Simulation summary

Within r²SCAN+rVV10, C12H19NO2 (Cc) is found to have an electron density of states mass of 10 m_e, an effective density of conduction states at 300 K of 8.2e+20 per cm³, a distance to the next conduction band of 0.00 eV, a hole mass of 7.4 m_e, a hole density of states mass of 7.4 m_e and an effective density of valence states at 300 K of 5.1e+20 per cm³.
Within r²SCAN+rVV10, RbGdTe₄ (P4/nbm) is found to have a quadrupole coupling size (Gd) of 108 MHz, a highest NQR line (Gd) of 54.2 MHz, a field gradient Vzz (Te) of 72.0 ×10²¹ V/m² and a field gradient's asymmetry (Te) of 0.20.
AuSbO₃ (C2/m) was studied in DFT-r2SCAN, where its interband ε2 (3 eV) equals 0.42 and its interband ε2 (5 eV) equals 4.6.
K₃Sr₂NpS₆ (C2/m) was studied in r²SCAN+rVV10, where its electron density of states mass equals 8.2 m_e, its effective density of conduction states at 300 K equals 5.9e+20 per cm³, its distance to the next conduction band of its spin equals 0.00 eV, its hole mass equals 8.1 m_e, its hole density of states mass equals 8.9 m_e and its effective density of valence states at 300 K equals 6.7e+20 per cm³.
Within r²SCAN+rVV10, AgBr₄Cl (P1̄) is found to have a mean electron mass of 0.56 electron masses.
Within r²SCAN+rVV10, PbPdPaSe3 (P21/m) is found to have a hole mass (at 19° from [101]) of 12 m_e, a hole mass (along b) of 32 m_e and a hole mass (at 4° from [10−1]) of 37 m_e.
Within DFT-r2SCAN, Mg₆Pt₂Ag (P3̄m1) is found to have a colour CIELAB (L*) of 84, a colour CIELAB (a*) of -1, a colour CIELAB (b*) of 1 and a colour CIELAB (C*) of 1.
Within r²SCAN+rVV10, PtIrTe₆ (R3̄) is found to have an electrons per atom (filled shells, Pt 5d) of 8.8, a band centre from the Fermi level (filled shells, Pt 5d) of -4.37 eV, an electrons per atom (filled shells, Ir 5d) of 8.0, a band centre from the Fermi level (filled shells, Ir 5d) of -3.43 eV, an electrons per atom (filled shells, Te 5s) of 1.9 and a band centre from the Fermi level (filled shells, Te 5s) of -11.78 eV.